Within r2SCAN+rVV10, yttrium-doped HfO2 in the polar Pca2_1 phase, Y on 6.25% of cation sites with compensating V_O on 1.56% of O sites (Hf30Y2O63 SQS (one configuration), (001) film strained biaxially by 0%, collective polarization reversal, o-t-o path) (remark: the tetragonal structure is no minimum here, so the path may pass by others) is found to have a mean anion displacement relative to the cations of 0.535 Å and an average dynamical charge per anion along the switching path of -1.95 e.

Mg-Mo co-doped wurtzite GaN with 6.25% Mg and 2.08% Mo on the cation sites (fully relaxed, one Ga44Mg3MoN48 SQS, uniform switching through the layered hexagonal (P6_3/mmc) structure) was studied in r2SCAN+rVV10, where its mean anion displacement relative to the cations equals 1.268 Å and its average dynamical charge per anion along the switching path equals -2.99 e.

Within r2SCAN+rVV10, polar orthorhombic (Pca21) Hf0.25Zr0.75O2 with Gd on 6.25% of the cation sites and compensating vacancies on 1.56% of the O sites (stress-free, one quasi-random Zr23Hf7Gd2O63 cell, uniform polarization reversal with oxygen crossing the cation planes, through Pbcm) is found to have a mean anion displacement relative to the cations of 0.706 Å and an average dynamical charge per anion along the switching path of -2.02 e.

Within r2SCAN+rVV10, polar orthorhombic (Pca21) ZrO2 with In on 6.25% of the cation sites and compensating vacancies on 1.56% of the O sites ((111) film at +2% biaxial strain, one quasi-random Zr30In2O63 cell, uniform polarization reversal with the polar and spacer layers swapping roles) is found to have a mean anion displacement relative to the cations of 0.497 Å and an average dynamical charge per anion along the switching path of -1.95 e.